First-principles data

Task: estimate the r²SCAN result for ordered Cs$_{0.5}$K$_{0.5}$NaS (space group P4mm).
Answer: average electron effective mass 0.32 m₀

Task: estimate the r²SCAN+rVV10 result for H$_{4}$PdSr (space group Immm).
Answer: average electron effective mass 0.47 m₀

Q: What does AM05 give for AtCaHO (space group C2/m)?
A: The average electron effective mass is 0.25 m₀.

Task: estimate the TM result for GeSc$_{2}$Se$_{4}$ (space group Fd$\bar{3}$m).
Answer: average electron effective mass 0.62 m₀

Q: What does MVS give for CuGaHg$_{2}$S$_{2}$Se$_{2}$ (space group P1)?
A: The average electron effective mass is 0.11 m₀.

Task: estimate the r²SCAN+D3(BJ) result for Ga3ScO6 (space group R-3).
Answer: average electron effective mass 0.30 m₀

Task: estimate the GAM result for CdPbSe$_{2}$ (space group P4/nmm).
Answer: average electron effective mass 0.29 m₀

Q: What does HSE06 give for Cl$_{3}$Fr$_{2}$I$_{2}$Na$_{3}$ (space group Cm)?
A: The average electron effective mass is 0.35 m₀.

Q: What does r²SCAN+rVV10 give for S$_{6}$Sn$_{2}$Ti (space group C2/m) (remark: doubtful)?
A: The average electron effective mass is 0.98 m₀.

Task: estimate the vdW-DF-C09 result for CaGa$_{2}$O$_{4}$ (space group Fd$\bar{3}$m).
Answer: average electron effective mass 0.30 m₀

Q: What does vdW-DF give for ordered YSc$_{0.5}$In$_{0.5}$N$_{2}$ (space group Cmmm)?
A: The average electron effective mass is 0.23 m₀.

Q: What does PBEsol give for O$_{5}$SSrTa$_{2}$ (space group Cm) (remark: doubtful)?
A: The average electron effective mass is 1.72 m₀.

Q: What does PBEsol give for Cs2SnCl2I2 (space group I4/mmm)?
A: The average electron effective mass is 0.24 m₀.

Task: estimate the r²SCAN result for Sr3AsBr3 (space group Pm-3m).
Answer: average electron effective mass 0.41 m₀

Q: What does HSE06 give for IrLiTe$_{2}$ (space group P$\bar{3}$m1)?
A: The average electron effective mass is 0.48 m₀.

Q: What does HSE06 give for ordered ZnSnSb$_{0.5}$P$_{1.5}$ (space group C2)?
A: The average electron effective mass is 0.09 m₀.

Task: estimate the TM result for C$_{4}$Si$_{3}$Ti (space group P3m1).
Answer: average electron effective mass 1.11 m₀

Task: estimate the r²SCAN result for InSbSe$_{3}$ (space group R3c).
Answer: average electron effective mass 2.52 m₀

Task: estimate the LDA result for ordered In$_{0.5}$Ga$_{0.5}$AsO$_{4}$ (space group C2).
Answer: average electron effective mass 0.44 m₀

Task: estimate the optB86b-vdW result for ordered AlP$_{0.6}$As$_{0.4}$ (space group Cm) (remark: doubtful).
Answer: average electron effective mass 0.32 m₀

Q: What does PBEsol give for FLi$_{2}$O$_{2}$Rh (space group P$\bar{3}$m1)?
A: The average electron effective mass is 1.30 m₀.

Q: What does PBEsol give for BaAl2S4 (space group I422) (remark: doubtful)?
A: The average electron effective mass is 0.62 m₀.

Q: What does MVS give for K$_{3}$O$_{9}$PTa$_{2}$ (space group P$\bar{3}$m1)?
A: The average electron effective mass is 0.60 m₀.

Q: What does PBEsol give for Ca$_{2}$CdO$_{6}$S (space group R$\bar{3}$)?
A: The average electron effective mass is 0.51 m₀.